Simulation summary

CsCl-type YbPd (110)/orthorhombic perovskite YScO₃ (001) junction by r²SCAN+rVV10 (remark: this method failed a lab check: work of separation) => work per unit area to separate the interface into two free surfaces 1.92 J m-2
Cmcm Hf3AlN(001) on I4/mmm NbPd3(112) by r²SCAN+rVV10 => work per unit area to separate the interface into two free surfaces 3.91 J m-2, shortest nearest-neighbor distance across the interface 2.40 Å, junction contact potential -0.89 eV
orthorhombic Bi₂S₃ (100)/orthorhombic Sb₂S₃ (100) junction by r²SCAN+rVV10 => work per unit area to separate the interface into two free surfaces 0.52 J m-2, shortest nearest-neighbor distance across the interface 3.32 Å, interface dipole Δ 0.07 eV
hexagonal Ta₂GaC (0001)/cubic ScPt₃ (111) junction by r²SCAN+rVV10 => work per unit area to separate the interface into two free surfaces 4.99 J m-2, shortest nearest-neighbor distance across the interface 2.55 Å, junction contact potential 0.10 eV
Cd(0001) on TiN(001) (rock salt structure) by r²SCAN+rVV10 => reversible work per unit area to separate the interface into two free surfaces 0.98 J m-2, work of adhesion (limited to the metal's work of cohesion) 0.92 J m-2, contact angle θ 0 deg, interfacial distance 2.90 Å
orthorhombic Na₃AgO₂ (001)/tetragonal BiOF (001) junction by r²SCAN+rVV10 => work per unit area to separate the interface into two free surfaces 0.54 J m-2, shortest nearest-neighbor distance across the interface 2.17 Å, interface dipole Δ -0.90 eV
F-43m BeTe(110) on F-43m GaAs(110) by r²SCAN+rVV10 => reversible work per unit area to separate the interface into two free surfaces 1.41 J m-2, distance between the closest film and substrate atoms 2.22 Å, interface dipole Δ -0.10 eV
Sb(0001) on LiNbO3(11−20) (lithium niobate structure) by r²SCAN+rVV10 (remark: this method failed a lab check: a work of adhesion's change between two substrates) => reversible work per unit area to separate the interface into two free surfaces 0.32 J m-2, work of adhesion (limited to the metal's work of cohesion) 0.32 J m-2
In (101)/SrMoO₄ (001) interface by r²SCAN+rVV10 (remark: this method failed a lab check: a work of adhesion's change between two substrates) => reversible work per unit area to separate the interface into two free surfaces 0.38 J m-2, work of adhesion (limited to the metal's work of cohesion) 0.38 J m-2, contact angle θ 105 deg
tetragonal MnIr (110)/tetragonal HfH₂ (101) junction by r²SCAN+rVV10 => work per unit area to separate the interface into two free surfaces 3.54 J m-2, shortest nearest-neighbor distance across the interface 1.80 Å, junction contact potential 1.21 eV
hexagonal WN (10-10)/m-LaVO₄ (011) junction by r²SCAN+rVV10 (remark: this method failed a lab check: work of separation) => work per unit area to separate the interface into two free surfaces 0.67 J m-2
P-4m2 AlInP2(112) [zincblende (110)] on P-43m Cu3VSe4(110) by r²SCAN+rVV10 => work per unit area to separate the interface into two free surfaces 0.95 J m-2, shortest nearest-neighbor distance across the interface 2.19 Å, interface dipole Δ 0.49 eV
hexagonal BaAgP (10-10)/orthorhombic BaZnOS (010) junction by r²SCAN+rVV10 => work per unit area to separate the interface into two free surfaces 0.47 J m-2, shortest nearest-neighbor distance across the interface 2.59 Å, interface dipole Δ 0.12 eV
tetragonal Ba₂SnO₄ (001)/orthorhombic BaB₂Se₆ (001) junction by r²SCAN+rVV10 => work per unit area to separate the interface into two free surfaces 0.31 J m-2, shortest nearest-neighbor distance across the interface 3.14 Å, interface dipole Δ -0.56 eV
orthorhombic AlInN₂ (010) [wurtzite (10-10)]/ilmenite-type CaSnO₃ (0001) junction by r²SCAN+rVV10 => work per unit area to separate the interface into two free surfaces 1.11 J m-2, shortest nearest-neighbor distance across the interface 2.30 Å, interface dipole Δ 3.22 eV
Cr (110)/VSi-terminated V₃Si (001) interface by r²SCAN+rVV10 => reversible work per unit area to separate the interface into two free surfaces 4.38 J m-2, work of adhesion (limited to the metal's work of cohesion) 4.38 J m-2, interfacial distance 2.12 Å